With HISS, we obtain for the neutral H interstitial (H_i) in ScVCr2O6 (R3, No. 146) (40 atoms/cell) (remark: doubtful) a calculated widest gap in the density of states around EF of 2.505 eV. Calculations on NbWMo2Se8 (Imm2, No. 44) with rVV10 yield a mean density of states in a window of roughly ±0.4 eV centred on EF of 0.316 states/eV per atom. Calculations on a (0 0 1) slab of Au5Ag6Ga (Immm, No. 71) (17.9 Å thick film) with r²SCAN yield a calculated band gap of 0.00 eV. With r²SCAN, we obtain for a neutral Y-on-Zn antisite in YIrZn (Cmcm) (36-atom cell) a mean outward relaxation of the nearest neighbours around the defect of 0.112 Å and a max. displacement of host atoms of 0.126 Å. Calculations on a (11-20) slab of NbCuSe2 (P63mc, No. 186) (8.8 Å thick film) with HSE yield a conduction band minimum below the vacuum level of 4.31 eV. Calculations on a sheet of InRhBr6 (C2, No. 5) (number of layers: 2) with HSE06+D3 yield an IP of 7.59 eV. With GGA-PBEsol, we obtain for a (1 1 0) slab of NbVMo3 (Cmcm, No. 63) (8.5 Å thick film) a mean density of states in a window of roughly ±0.2 eV centred on EF of 0.793 states/eV per atom. With GGA-PBEsol, we obtain for Mo6Cr7 (R-3m, No. 166) a bulk modulus of 276 GPa.